First-principles data

According to rev-vdW-DF2, the reaction MoCp(CO)2(NO)* → Mo(CO)2(NO)* + (Cp)* on Mo(110) precovered with 1.7 (Cp) per nm² (slab area 1.75 × 10⁻¹⁴ cm² per cell) (remark: the barrier may be too high, as the path starts above the reactants' lowest state) has a d(Mo–C) at the transition state for the bond being cleaved of 2.52 angstrom, a TS imaginary mode frequency with a frozen slab (absolute value) of 57 1/cm, a net adsorbate charge at the transition state from Bader analysis of -3.18 e and a zero-point vibrational energy correction to the forward reaction barrier of -0.12 eV.